When chalcopyrite BeSnN$_{2}$ is calculated with r²SCAN, the incompressibility is 169 GPa.